IrNi<sub>3</sub>Se<sub>8</sub> [No. 164], two-dimensional (2D) nanosheet, 2-layer / HSE06+D3(BJ) / work function: 5.50 eV
Ca2Au6Sb, (10-10) film, about 11 Å thick (on the ordered crystal's own axes), with Ag for the outermost Au / r2SCAN meta-GGA / work function: 3.63 eV